compound & system & theory & sum of the sphere-projected local magnetic moments on the SiF at 58.77 fs [μ_B] & sum of the sphere-projected local magnetic moments on the SiF at 71.03 fs [μ_B] & sum of the sphere-projected local magnetic moments on the SiF at 84.41 fs [μ_B] \\
\hline
SiO2(0001) (α-quartz) slab with a bare, siloxane-closed surface and 0.7 HF per nm² added & recoil ejection of SiF from the surface, 23.94 eV center-of-mass recoil of SiF along the outward normal, with its Si atom 1.52 Å below the highest atom and 3 Si-O bonds to the substrate, cell area 1.44 nm², T = 0 K, one trajectory & r2SCAN molecular dynamics & 0.01 & 0.15 & 0.19 \\